Simulation summary

one Li atom on free-standing monolayer 1H-TaS2 with two S vacancies, one in each face and as close as they can be, where it lands | rev-vdW-DF2 (remark: the same calculation in r2SCAN+rVV10 missed its lab check) | vertical distance from the sheet midplane: 2.70 Å
(0001)-oriented hexagonal La2O3 with a hydroxylated surface carrying 10.0 OH sites per nm², C atom (in C6H16HfN2; bonded to 3 H and N; one of 2 alike) of the adsorbed product of the step O-H* + O-Hf(NEtMe)3* → (O)2Hf(NEtMe)2* + HNEtMe (earlier: Hf(NEtMe)4 binds at O-H and loses NEtMe as HNEtMe), areal coverage of 0.83 per square nanometer | r²SCAN ΔSCF on r²SCAN+rVV10 geometries (remark: its lab check passed, but had no case like this; one of several forms of this termination; the surface is metastable, as it has a lower form; the product may have lower forms; a little less sure, as it converged slowly) | C 1s XPS peak position on a binding-energy scale zeroed at the adsorbate-free surface's vacuum level and calibrated with one measured line: 289.05 eV
zircon-type ZrSiO4, Hf incorporated on the Zr sublattice | r²SCAN with HSE06 band edges | only stable charge state: 0.00 e
Y5Ru2 (C2/c), r2SCAN structure, axes b < c < a | PBEsol + Boltzmann transport with a constant mean free path (remark: the same calculation in r2SCAN missed its lab check) | directionally averaged low-field Hall coefficient R0 at T = 295 K: -6.36 ×10⁻¹⁰ m³/C
α-Al2O3 (R-3c), Mn on Al's site, charge +1, 3 unpaired electrons, no free-carrier scattering, 1e20 defects/cm³, averaged over directions | r²SCAN + T-matrix and Boltzmann transport (remark: this method missed its lab check on dopants that give free carriers; the defect's scattering is probably a little low; leaves out scattering by the defect's spin or reorientation) | kL (T = 200 K): 66.7 W m⁻¹ K⁻¹ | kL (T = 400 K): 25.5 W m⁻¹ K⁻¹ | kL (T = 600 K): 16.4 W m⁻¹ K⁻¹
dissociative electron attachment to gas-phase OF2 yielding F⁻ and OF | CCSD(T)//ωB97X-D3(BJ) (remark: not checked against measurements) | thermochemical threshold Eth(0 K): -1.72 eV
CH3N(CH3)CCH2 on the Al/Ni-terminated (110) surface of NiAl | rev-vdW-DF2 | q_Bader(ads): -1.00 e | adsorption-induced work function change at a coverage of one adsorbate per 0.94 nm²: -1.06 eV | highest unscaled harmonic adsorbate frequency ω_max: 3066 cm^-1
tetragonal LaOs2Si2 (I4/mmm), r2SCAN-relaxed structure | PBEsol + Boltzmann transport with a constant mean free path (remark: the same calculation in r2SCAN missed its lab check; so anisotropic that a polycrystal's value can lie far from the mean) | ordinary low-field Hall coefficient RH for B ∥ a at 295 K (negative for electrons): 2.10 ×10⁻¹⁰ m³/C | 295 K low-field ordinary Hall coefficient (B along c, electrons negative, holes positive): 5.47 ×10⁻¹⁰ m³/C | directionally averaged low-field Hall coefficient R0 at T = 295 K: 3.22 ×10⁻¹⁰ m³/C
gaseous SnH(NMe2)2, name: bis(dimethylamido)hydridotin | ωB97M-V//ωB97X-D3(BJ) | anion energy change on optimisation from the neutral molecule's geometry: -0.64 eV
single-silanol-terminated (101) surface of α-cristobalite SiO2 with a hydroxyl density of 4.9 nm⁻², etch step (*O)2ZrF2 + HF(g) + H2O(g) → (*O)ZrF3···*OH + H2O(g) (HF adding across the Zr-O back bond, with H2O as the proton's relay; once the site has reacted with 1 HF; Zr in place of the reacting Si atom; the site also has a dative bond to *OH), A_cell = 1.63 nm² | RPBE//r²SCAN+rVV10 (remark: r2SCAN+rVV10 missed its lab check on barriers; the product is barely a minimum) | energy barrier for the back reaction from the adsorbed product complex: 0.07 eV
the intermediate in the aqueous cleavage of the Si-H bond of SiH-H on an edge of a ten-atom cage cut from silicon and capped with H, as on a (100) face (a cluster model of silicon) by HF2⁻, 3 further explicit waters, etchant at 1 mol/L, associative path; at this point: adduct | B3LYP-D4/C-PCM | interatomic distance r(Si-H) for the bond to the departing group: 1.498 Å | new-bond length d(Si–F): 1.842 Å | ∠(new ligand–central atom–leaving group): 87 deg
alpha-quartz germanium dioxide (P3_121), B in an interstitial position | r2SCAN (remark: the guest may have taken a host atom's site) | boron Bader net charge at a total defect charge of +1: 2.44 e
missing oxygen atom in an amorphous InGaZnO4 network quenched at 270 K/ps | HISS (remark: a learned potential made the glass; not checked against measurements) | spread (σ) between samples of the long-range migration energy barrier from the most stable site, charge +2: 0.38 eV
beta-ZrF4 (100), reaction Zr* + 4 F* + 3 NH3(g) → Zr vacancy + ZrF(NH2)3(g) + 3 HF(g) at a top Zr atom (originally bonded to 6 F), 1.54 nm² slab cell | rev-vdW-DF2//r²SCAN+rVV10 (remark: r2SCAN+rVV10 missed its lab check on which materials etch) | overall reaction energy, normalized per atom removed: 6.31 eV
single Ru adatom on Ru(0001) at +1.5% biaxial strain | RPBE (remark: the same calculation in r2SCAN+rVV10 missed its lab check on metal adatoms) | energy of adsorption from the free atom (negative for stable adsorption): -4.925 eV
alpha-arsenic triselenide, Sb incorporated on the As sublattice, Wyckoff position 4e, coordinated by 3 Se at 2.43 Å on average | HSE06 | nearest-neighbour Sb–Se distance, charge state 0: 2.56 Å | magnitude of the Sb displacement from its lattice site for defect charge 0: 0.15 Å
gas-phase reaction W(NtBu)2(NMe2)2 → W(NtBu)2H(NMe2) + MeN=CH2 | transition-state theory on ωB97M-V//PBE0-D3(BJ) (remark: not checked against measurements) | log10[k∞(200 °C)/s⁻¹]: -11.3 | log10[k∞(300 °C)/s⁻¹]: -7.1 | log10[k∞(400 °C)/s⁻¹]: -4.2
free-standing (112) slab of tetragonal (P42/nmc) HfO2 with 3 cation layers, indices based on a 3.6 × 3.6 × 5.2 Å unit cell, bare surfaces, symmetry preserved | r²SCAN+rVV10 (remark: the same calculation in HSE06 missed its lab check; keeps its phase only while its symmetry is held; the k-mesh can miss a band edge) | ionization energy from the bulk VBM averaged over both surfaces: 6.62 eV
wurtzite aluminum nitride (P6_3mc), Si incorporated on the N sublattice, spin state with total moment 2 μB for defect charge +3 and 3 μB for defect charge +2 | r2SCAN (remark: one charge is never the lowest (negative U); the spin is unsure) | ΔQ (+3/+2): 5.58 amu^½ Å | max. atomic displacement, +3/+2: 0.68 Å
BH2Cl/Mo(111) adsorption system | rev-vdW-DF2 (remark: this method missed its lab check on binding energies; some starts fell apart, so it may be short-lived) | ΔG_ads (harmonic approximation, 200 °C, 10 Pa): -1.33 eV | ΔG_ads (harmonic approximation, 300 °C, 10 Pa): -1.07 eV | ΔG_ads (harmonic approximation, 400 °C, 10 Pa): -0.82 eV
trigonal tantalum hemicarbide (Ta2C) (P-3m1), solute Mo atoms, rich limits from the elemental reference phases or the onset of spontaneous vacancy formation, neglecting secondary compound phases | r2SCAN (remark: not checked against measurements) | equilibrium Ea for interstitial diffusion from the ground-state site, Ta-rich: 9.45 eV | equilibrium Ea for interstitial diffusion from the ground-state site, C-rich: 10.55 eV
Zn/Ti co-substituted wurtzite AlN with cation-site fractions of 16.7% Zn and 16.7% Ti, zero stress, one Al32Zn8Ti8N48 special quasirandom structure (SQS) | HSE06 (remark: this method missed its lab check) | computed electronic band gap (counting any defect levels): 2.6 eV
[WO(O2)2(OH)(H2O)]⁻ = [WO(O2)2(OH)2]²⁻ + H⁺ (aqueous), ligand, in any protonation state: peroxide | DLPNO-CCSD(T)/CBS//B3LYP-D4 plus ωB97M-V/SMD solvation with no outer waters and a literature proton hydration energy (remark: the same calculation in ωB97M-V/SMD missed its lab check; the method's mean absolute error on like measurements is 4.4 log units) | acid dissociation exponent at 25 °C: 15.1
amorphous Ta2O5 with an areal OH density of 4.7 groups/nm², reaction O-H* + O-Hf(NMe2)3* → (O)2Hf(NMe2)2* + HNMe2 (later ligand exchange; following O-H* + Hf(NMe2)4 → O-Hf(NMe2)3* + HNMe2; the grafted Hf is bonded to one O and one OH of the surface), in-plane supercell area 1.27 nm² | r²SCAN+rVV10 (remark: one patch of a glass that a learned potential made) | zero-point contribution to the forward activation energy, from the start of the path: -0.13 eV
EtOH adsorbed on diamond(100)-(2×1), with one H on each dimer atom, non-dissociative adsorption, θ = 0.99 nm⁻² | ωB97M-V//r²SCAN+rVV10 (remark: not checked against measurements) | adsorption energy (negative if bound): -0.32 eV
the reaction CH3CHCH* → CH2CHCH* + H* on Si-terminated TaSi2(10-12) | optB88-vdW//rev-vdW-DF2 (remark: the same calculation in rev-vdW-DF2 missed its lab check) | forward activation barrier from the adsorbed reactant: 1.38 eV
CdI2-type VI2 (P-3m1) | optB88-vdW//rev-vdW-DF2 (remark: open d shells are described poorly without a U; on a k-mesh that can miss the band edges) | computed electronic band gap: 1.1 eV
reactant-side complex (gas-phase protolysis, Nb(CH3)3Cl2 + HCl → Nb(CH3)2Cl3 + CH4), spin multiplicity 1 | r²SCAN-D4//ωB97X-D3(BJ) (remark: not checked against measurements) | ΔH_298 with respect to the isolated reactants: -11.6 kJ mol⁻¹
Cu2Cd Laves phase (P6_3/mmc), (11-20)-oriented single crystal, current in the (11-20) plane at 90° to [0001], completely diffuse boundary scattering at the surfaces | r²SCAN + a Boltzmann size-effect model (remark: not checked against measurements; its bulk resistivity comes from a calculation that missed its lab check) | thin-film resistivity at 295 K and 5 nm thickness: 17.5 μΩ cm | thin-film resistivity at 295 K and 10 nm thickness: 12.0 μΩ cm | thin-film resistivity at 295 K and 20 nm thickness: 9.06 μΩ cm
Br-passivated Si(100)-2×1 surface made up of Br–Si–Si–Br dimers, band of the Si-Br stretch of Br bonded to Si (mixed with the motion of the slab's own bonds; 8 modes per cell), 1.2 nm² per periodic cell | r²SCAN+rVV10 (remark: not checked against measurements; this method's intensities are noisy on Si and Ge, and weak ones by twofold or more; less sure, as it couples to atoms that were held) | IIR per cell (E ⊥ surface): 54 km/mol
N-for-O substitution in a monoclinic HfO2(010) stack with TiN(001) electrodes on both sides and 3.7 extra O per nm², 2.1 Å from the outermost electrode layer at interface 1, site with 2 Hf + 1 Ti nearest neighbours, areal density 9.4×10¹³ cm⁻² | LAK (remark: one site in one model; not checked against measurements) | E^f at EF of the metal electrode, vs. N2 and O2 molecules: 3.38 eV
Sb ad-cluster of 3 atoms on Ta(110), most stable configuration found, no reaction with the surface | r²SCAN+rVV10 (remark: this method missed its lab check) | binding energy per atom relative to isolated adatoms (positive = bound): -0.01 eV | E_(N−1) + E1 − EN (adsorbed clusters and isolated adatom): -0.01 eV | cluster binding energy per atom with respect to atoms in vacuum (> 0 if bound): 4.71 eV